Computed values

Formula, Space group, System, Functional, Remark, Calculated band gap [eV], observed
SrCaY4O8, Amm2, -2.4% (001) biaxial strain, DFT-HSE06, -, 4.51, -
Na2ZrF6, P-31m, -, WC+SOC, -, 7.08, -
CaMg2CdTe3Se, Cmcm, -, DFT-PBEsol, doubtful: the gap is so narrow that the bands may be crossed or inverted, 0.10, -
WMo2Se4Te2, P3m1, uniaxial strain ε = +3.6% along [11-20], N12-SX, -, 0.64, -
MgRh2S4, Fd-3m, constrained to the MnRh2S4 lattice, DFT-HSE06, -, 2.11, -
SbPTe3, C2/m, constrained to the SbAsTe3 lattice, MS0, -, 0.00, -
2H-MoTe2, P63/mmc, +6.75% shear strain between [1-100] and [0001], r2SCAN0, -, 1.91, "unstrained MoTe2 (P63/mmc): band gap 1.0 eV (indirect, bulk)"
orthorhombic perovskite MgTiO3, -, -, DFT-r2SCAN, -, 2.88, "MgTiO3 (geikielite, R-3): band gap 3.7 eV"